DFT results

Pca2_1 HfO2 (111) slab in vacuum (10 cation layers), c as the polar axis, uptake of 4 H2O per surface plus transfer of 1 H⁺ from the positive to the negative surface, cell area 45 Å² by r2SCAN+rVV10 (remark: not checked against measurements) => mean nearest-neighbor cation–anion distance in cation layer 7 from the polarization's positive face 2.131 Å, mean nearest-neighbor cation–anion distance in cation layer 8 from the polarization's positive face 2.131 Å, mean nearest-neighbor cation–anion distance in cation layer 9 from the polarization's positive face 2.130 Å, mean nearest-neighbor cation–anion distance in cation layer 10 from the polarization's positive face 2.131 Å
the reaction Rh(MeCp)(chd)* + O* → Rh(cyclo[C(CH2)CHCHCHCH])(chd)* + OH* on Rh(111), chd: 1,3-cyclohexadiene by harmonic transition-state theory on RPBE//rev-vdW-DF2 (remark: an adsorbate's ring lies on the surface, and has nearly left its metal) => log10 of the reverse rate constant in s⁻¹ at 300 °C, per site at unit coverages -2.8
Mg at the coincidence interface of Mo(110) with N-terminated wurtzite AlN(000-1), one solute atom per 0.84 nm², matched at 6:5 surface cells, rotated by 19.5°, AlN strained by 1.4% and -0.6% by DFT-r2SCAN (remark: not checked against measurements; an idealized interface, with no sites tried inside the AlN) => ΔE_seg^s, bulk Mo substitutional site → Mo fracture surface (negative if segregation is favored) -1.28 eV
wurtzite GaN in P63mc, S on N's site next to a vacancy of Ga, in its lowest form at each charge by DFT-HSE06 (remark: not checked against measurements) => V_rel (q = -1, EF = VBM) 9.2 Å3, trace of the relaxation volume tensor for q = -1, EF at the CBM 3.1 Å3, strain derivative of the defect formation energy, dE_f/dε, for biaxial tension in the (001) plane, q = -1, EF at the VBM -113 meV/%, strain sensitivity of the defect formation energy under [100] uniaxial tensile stress, signed minimum over orientations (q = -1, Fermi level at VBM) -55 meV/%, upper limit over orientations of the formation energy vs. tensile strain slope, uniaxial stress along [100], charge -1, Fermi energy at the valence band edge -13 meV/%
amorphous In-Ga-Zn-O (In:Ga:Zn = 1:2:1), Ga atom (neighbours O at 1.86, 1.87 and 1.90 Å; H at 1.57 Å; nearest metal Zn at 2.99 Å; 1.57 Å from the defect) at an O vacancy holding two H (charge +2; as one H on metal and a hydroxyl; the missing O was bonded to 2 Ga and 1 Zn; nearest metals Ga at 1.6 Å, Zn at 2.7 Å, Ga at 2.8 Å, Ga at 2.8 Å and Ga at 3.1 Å) by r2SCAN ΔSCF (remark: not checked against measurements; a learned potential made the glass; without the cell's charged background, about 0.2 eV higher per unit of positive charge) => gallium 2p core-level binding energy minus its mean value in the film without defects 0.18 eV
the reaction Ir(CH2CHCH2)3* + O* → Ir(CH2CHCH2)2(CH2CCH2)* + OH* on Ir(111) precovered with 5.0 O per nm², 1.61 nm² cell by RPBE//rev-vdW-DF2 => energy barrier measured from the isolated adsorbed reactants 1.10 eV
Si0.5Ge0.5(100)-(2×1), with one Cl on each dimer atom, Si atom (in H8NSi3; bonded to 2 H and N, and to Cl of the surface) of reacted trisilylamine (split into ClH8NSi3 (with Cl from the slab, with no bond to the surface) and H (on Ge)), coverage 0.82 per nm² by PBEsol ΔSCF on r2SCAN+rVV10 geometries (remark: not checked against measurements; one random arrangement of the alloy; other products may be lower) => Si 2p3/2 binding energy shift relative to Si bonded to 3 H and N in gas-phase SiH3(NSi2H6) -0.07 eV
Si substituting for Cu at the coincidence interface of Al-terminated θ-CuAl2(001) with N-terminated WC-type TaN(0001), one solute atom per 1.08 nm², matched at 3:15 surface cells, rotated by 15°, TaN strained by 0.1% and -3.7% by RPBE (remark: not checked against measurements; an idealized interface, with no sites tried inside the TaN) => min E_seg vs. substitutional solute in bulk CuAl2 (E_seg < 0: segregation favored) -0.42 eV